DFT results

According to r2SCAN, monoclinic ordered Cd0.8Zn0.2S0.2Te0.8 (C2, no. 5) has an a-axis length of 6.334 Å, a b lattice parameter of 31.63 Å, a length of lattice vector c of 4.479 Å, a ρ_calc of 5.533 g/cm3, a mean distance to the closest neighbouring atom of 2.708 Å and an avg. distance from Te to its 4 NNs of 2.781 Å.